Task: estimate the r²SCAN result for ScTaC2 [P6_3/mmc, hexagonal].
Answer: Fermi-level density of states projected onto carbon p orbitals 0.062 per eV per atom of any kind